Calculations on monoclinic KInP₂S₇ [C2, monoclinic] with r2SCAN yield a bulk modulus of 19 GPa. With r2SCAN, we obtain for tetragonal Sr₃SnRuO₇ [I4mm, tetragonal] a bulk modulus of 148 GPa. With r2SCAN, we obtain for cubic Pd₃Al₇ [Im-3m, cubic] a bulk modulus of 119 GPa. With r2SCAN, we obtain for cubic lead hafnate a bulk modulus of 179 GPa. When PbHfO3 (orthorhombic perovskite, Pbam) is measured, the bulk modulus is 142 GPa. Calculations on monoclinic C₅H₁₀N₂O [Cc, monoclinic] with r2SCAN+rVV10 yield a bulk modulus of 12 GPa. Calculations on tetragonal Ta₄W₃Cr [P4/mmm, tetragonal] with r2SCAN yield a bulk modulus of 233 GPa. With r2SCAN, we obtain for tetragonal DyPt₃B [P4mm, tetragonal] a bulk modulus of 198 GPa. With r2SCAN, we obtain for orthorhombic Zr₂PdZn₃ [Fmmm, orthorhombic] a bulk modulus of 119 GPa. With r2SCAN+rVV10, we obtain for Ba2HfSeS3 [Immm] a bulk modulus of 61 GPa. Calculations on cubic Y₄Sn₃ [I-43d, cubic] with r2SCAN yield a bulk modulus of 64 GPa. With r2SCAN, we obtain for hexagonal Ti₂PtAgAl₂ [P-6m2, hexagonal] a bulk modulus of 144 GPa. Calculations on trigonal silicon phosphide [P-3m1, trigonal] with r2SCAN+rVV10 yield a bulk modulus of 40 GPa.